DFT results

Formula  Theory  α<sub>h</sub>  Mean polar LO phonon energy [meV]
niocalite Ca<sub>7</sub>NbSi<sub>4</sub>O<sub>17</sub>F  r2SCAN  12.0  58